DFT results

| crystal | space group | functional | result |
|---|---|---|---|
| CmAt2 | R3m | r2SCAN+rVV10 shifted to the HSE06 gap | refractive index perpendicular to the c axis at 589 nm 3.17; c-axis refractive index at 589 nm 2.58 |
| Ca3GeN | No. 221 | r²SCAN | elastic constant C11 112 GPa; elastic constant C12 35.0 GPa; elastic constant C44 45.6 GPa |